1. bare Cu(111), reaction HfCp2Cl2 → Hf(C5H5)2Cl* + Cl* (HfCp2Cl2 = dichlorobis(cyclopentadienyl)hafnium) at a full inhibitor layer of acetic acid (bound by AcOH → C2H3O2* + ½ H2; 6.7 per nm²), less one molecule per cell,, 1.48 nm² cell: r2SCAN+rVV10 (remark: the inhibitors move aside, over an unknown barrier) Bader charge of the reacting Cu atom at the transition state 0.18 e, Bader charge of the reacting Hf atom at the transition state 2.05 e, Bader charge of the reacting Cl atom at the transition state -0.62 e